Computed values

Task: estimate the RPBE on rescaled rev-vdW-DF2 geometries result for TiSi2(131) (C54 structure) with mixed Si/Ti termination and subsurface interstitial N (axes a < b < c, the most weakly bound atom of an adsorbed layer of 9.5 N atoms/nm² (7 per cell), with the others left on the surface, most stable site up to 2.15 Å deep) (remark: the same calculation in rev-vdW-DF2 missed its lab check on pure metals; the layer reconstructs the surface, and other reconstructions may be lower).
Answer: E_rel with respect to N_ads -0.25 eV